Simulation summary

tetragonal lithium magnesium zirconium oxide (Li2MgZrO4) (I-4m2, No. 119)
functional: r²SCAN+rVV10
total magnetic moment per atom: 0.00 μ_B/atom

cubic ordered GaSb0.875As0.125 (311) surface (F-43m, No. 216)
functional: r²SCAN+rVV10
surface energy per unit area: 0.75 J/m2

rhombohedral Zn2InSbO6 (R3, No. 146)
functional: r²SCAN+rVV10
bulk modulus: 189 GPa

orthorhombic scandium iridium silicide (ScIrSi2) (Pnma, No. 62)
functional: r²SCAN
cell volume per atom: 16.7 Å³ per atom